Simulation summary

- VPtS3Se (space group Pm), on the lattice of SnPtS3Se: DFT-LDA net magnetization 0.18 Bohr magnetons per atom
- PbSnMgTe3 (space group Imm2): HSE06 hybrid DFT calculated lowest direct band-gap energy E_dir 1.256 eV